Calculated properties

An O atom (neighbours Zn at 1.93 Å (which has 4 O), Zn at 2.01 Å (4 O), Zn at 2.10 Å (4 O), In at 2.19 Å (4 O); 3.07 Å from the defect) at an O vacancy (charge +1; the missing O was bonded to 3 In; nearest metals In at 1.9 Å, In at 2.2 Å, In at 2.9 Å, Zn at 3.1 Å and Zn at 3.2 Å) in amorphous ternary oxide containing indium and zinc in a mole ratio of 1 to 5 was studied in DFT (r2SCAN) (remark: a learned potential made the glass; it may ionize in a larger cell; this form is never the stable one in HSE06), where its s-orbital spin population in the atom's PAW sphere equals 0.010 electrons and its p component of the local spin magnetization in the PAW sphere equals 0.081 electrons. Within PBE0-D3(BJ)//ωB97X-D3(BJ), the gas-phase electron-impact dissociative ionization SnBr₂I + e⁻ → Br⁺ + SnBrI + 2e⁻ (remark: not checked against measurements) is found to have a thermochemical threshold at 0 K of 13.37 eV. Within RPBE, Rh_4 adsorbed on pristine β-Mo₂N(001) (most favorable adsorption geometry found, cluster unreacted with the surface) (remark: the same calculation in r2SCAN+rVV10 missed its lab check) is found to have an energy gain per atom on clustering of isolated adatoms (positive if clustering is favourable) of -0.09 eV, a per-atom energy with the bulk metal as zero of 0.48 eV and a per-atom atomization energy of the supported cluster, to free atoms and the bare surface of 4.50 eV. Within HSE06 on r²SCAN+rVV10 geometries, a free-standing HfO₂ slab (parent phase: monoclinic P21/c, orientation: (011), cation layers: 8) (pristine surfaces, ε_biaxial = +1.5%) (remark: not checked against measurements; the k-mesh can miss a band edge) is found to have an average ionization potential of the two surfaces of 6.96 eV, a mean electron affinity of the two faces of 1.69 eV and a calculated energy gap (counting any surface states) of 5.27 eV. Co(CH2CHCH2) adsorbed on Co(0001) was studied in rev-vdW-DF2, where its minimum Co(ads)-Co(surf) bond distance equals 2.20 Å, its shortest adsorbate-to-substrate C–Co bond distance equals 2.14 Å, its d(Co–C) in the adsorbate equals 1.98 Å, its maximum C-H bond length within the adsorbate equals 1.13 Å and its longest carbon-carbon bond length in the adsorbate equals 1.45 Å. An O atom (bonded to 3 In and 1 Zn; 3.94 Å from the defect) at an O vacancy holding one H (charge +1; as H on metal; the missing O was bonded to 2 In and 2 Ga; nearest metals Ga at 2.1 Å, In at 2.2 Å, In at 2.2 Å, Ga at 2.4 Å and In at 3.5 Å) in amorphous In-Ga-Zn-O (In:Ga:Zn = 3:2:1) was studied in HSE06 on r²SCAN geometries (remark: such values missed their lab check; a learned potential made the glass), where its ¹⁷O C_Q equals 1.37 MHz. The N interstitial (Nᵢ) in beta-Ga₂O₃ in #12 (total magnetic moment 1 μB for q = +4 and 0 μB for q = +3) was studied in HSE06 + one-dimensional multiphonon theory (remark: the same atoms are lower as another defect; other routes probably dominate; such values missed their lab check badly, and real capture can be far faster), where its direct MPE electron capture cross section at 300 K (initial charge +4) equals 3.2e-18 cm², its direct MPE electron capture cross section at 150 K (initial charge +4) equals 4.2e-19 cm², its direct MPE electron capture cross section at 450 K (initial charge +4) equals 2.4e-17 cm², its electron capture coefficient Cn at 300 K by direct multiphonon capture, initial charge state +4 equals 7.2e-11 cm³/s and its activation energy of the electron capture cross-section near 300 K, charge state +4 equals 0.12 eV. RP Sr₃Hf₂O₇ ((001) film at +2% biaxial strain, space group Cmc21, the ideal Ruddlesden-Popper cell's axes a ≤ b, single domain at 0 K and fixed strain) was studied in DFT (PBEsol) (remark: not checked against measurements; the cell is polar, so this may be a frozen ferroelectric's response), where its minimum eigenvalue of the total (electronic + ionic) dielectric tensor equals 16.7, its intermediate principal static dielectric constant equals 27.8 and its static relative permittivity εr (maximum principal value) equals 49.7. Within DFT (PBEsol), the B–vacancy pair (V(C)–B(C)) in cubic diamond (C) (at the global minimum of its migration energy profile) (remark: the pair may not be bound; the same calculation in r2SCAN missed its lab check) is found to have a P_min (q = -2, EF at VBM), lowest principal value of the elastic dipole tensor Pij (P > 0 for expansion) of -15.8 eV, a median eigenvalue of Pij for q = -2 and EF = Ev (positive = lattice expansion) of 6.3 eV and a largest elastic dipole eigenvalue at charge -2, Fermi energy at the valence-band maximum (positive if the lattice expands) of 15.7 eV. Within transition-state theory on rev-vdW-DF2//r²SCAN+rVV10 (no better than guessing on published processes), the initial uptake of MoCl5 after the inhibitor 1-octanethiol (100 Pa; a layer with a one-molecule gap in each cell wherever it stays) on bare Mo(110) versus amorphous Si₃N₄ with 4.3 NH₂ and 4.3 NH per nm² (precursor partial pressure 10 Pa) (remark: this method missed its lab check on sticking probabilities; first steps on ideal surfaces, not a film's selectivity; one patch of a glass that a learned potential made; the limits are for a further step that takes 1 s or no time; the slab has a lower form; this approach missed its lab check on selectivity; uptake on Mo(110) is rough; uptake on Si3N4 may be too high) is found to have a lower bound on the uptake rate on Mo(110) relative to that on Si₃N₄ at 550 °C, as log10 of -4.7 and an upper bound on log10 of the uptake-rate ratio, Mo(110) to Si₃N₄, at 550 °C of -3.6. interstitial O in amorphous InGaZnO4 (cooled at 270 K/ps) (charge -2, as an oxide ion, with O bonded to Ga at 1.86 Å, Zn at 1.98 Å, Zn at 2.17 Å, In at 2.33 Å) was studied in DFT (r2SCAN) (remark: a learned potential made the glass), where its harmonic frequency of the defect's highest localized mode with the host clamped equals 581 1/cm and its net charge on that O (Bader partitioning) equals -1.32 e. the electron-attachment-induced fragmentation of vapor-phase CCl₃O into COCl₂⁻ and neutral Cl (parent molecule: trichloromethoxy radical) was studied in B2GP-PLYP-D3(BJ)//ωB97X-D3(BJ) (remark: not checked against measurements), where its thermochemical threshold at 0 K equals -2.08 eV. Within DFT (r2SCAN), the intrinsic SF on (111) in GaP in #216 (hole concentration 2×10²⁰ cm⁻³) is found to have a dilatation normal to the fault plane of 0.046 Å. A Si–O defect pair (Si(N)–O(N)) in beta-Si₃N₄ (charge-state-specific ground-state geometry) was studied in DFT (r2SCAN) (remark: the supercell may bias an open shell's anisotropy; not checked against measurements), where its rate of change of the formation energy with equibiaxial tensile strain in (001), charge -1, Fermi level at the top of the valence band equals -175 meV/%, its strain sensitivity of the defect formation energy under [100] uniaxial tensile stress, signed minimum over orientations (q = -1, Fermi level at VBM) equals -117 meV/% and its maximum strain derivative of the defect formation energy over orientations, uniaxial tension along [100], charge state -1, Fermi level at the VBM equals 33 meV/%. Within harmonic transition-state theory on rev-vdW-DF2, the reaction Hhfac* → hfac* + H* on Ir(211) (Hhfac: hexafluoroacetylacetone (enol), hfac: hexafluoroacetylacetonate) (remark: this method missed its lab check on barriers) is found to have a log₁₀ of the forward rate constant kf (s⁻¹) at 200 °C of 6.5, a log₁₀ of the forward rate constant kf (s⁻¹) at 300 °C of 7.6, a log₁₀ of the forward rate constant kf (s⁻¹) at 400 °C of 8.4, a log10 of the reverse reaction rate per site in s⁻¹ at unit coverages and 300 °C of 2.5 and a log10 of the reactive sticking coefficient at 300 °C of 0.0. An O atom (bonded to 2 Ga and 1 Zn; 3.82 Å from the defect) at an O vacancy holding one H (charge -1; as H on metal; the missing O was bonded to 1 In and 3 Zn; nearest metals Ga at 1.5 Å, In at 1.8 Å, Zn at 2.5 Å, Zn at 2.6 Å and Zn at 3.3 Å) in amorphous In-Ga-Zn-O (In:Ga:Zn = 1:1:4) was studied in DFT (r2SCAN) (remark: not checked against measurements; a learned potential made the glass; metals trap two of the electrons, and in HSE06 such forms are almost never as stable as charge +1; without the cell's charged background, about 0.2 eV higher per unit of positive charge; with the core hole its sign may differ), where its initial-state oxygen 1s core-electron binding energy minus its mean value in the film without defects equals 0.15 eV and its initial-state ΔBE(O 1s) vs. the same atom without the defect equals -0.08 eV.